DFT results

Formula, System, Theory, Remark, Energy relative to the preferred form with site symmetry mmm [eV], Mean W nearest-neighbour bond length [Å], Smallest interatomic separation between W and its nearest neighbors (NN) [Å], Longest bond distance from W to its first coordination shell [Å], W offset from the regular lattice position [Å], Total magnetic moment per dopant [Bohr magnetons]
rutile GeO2 (P42/mnm) with a 2.08% W fraction on the Ge sublattice (7.5×10²⁰ cm⁻³), "periodic array of neutral dopants, at the undoped r2SCAN lattice, a competing form, site symmetry mmm", r2SCAN, not checked against measurements, 0.210, 1.963, 1.944, 1.972, 0.00, 0.21